Simulation summary

We ran r²SCAN ΔSCF on the complex formed by a lithium substitutional on zinc and a tungsten substitutional on indium in InGaZnO4 [#10] (Ga and Zn ordered in rows, charge +2, on the In site with 6 O at 2.15 to 2.21 Å, atom: O with 1 W at 1.84 Å, 1 Li at 2.22 Å and 2 In at 2.29 to 2.42 Å, 1.8 Å from the defect) (remark: such values missed their lab check) and found that its core-level O 1s binding-energy shift (relative to the same site in the perfect crystal) is 1.27 eV, its core-level O 1s binding-energy shift (relative to the mean over O's sites in the perfect crystal) is 1.03 eV, its initial-state part of the O 1s shift (relative to the same site in the perfect crystal) is 1.49 eV and its final-state (screening) part of the O 1s shift (relative to the same site in the perfect crystal) is -0.22 eV.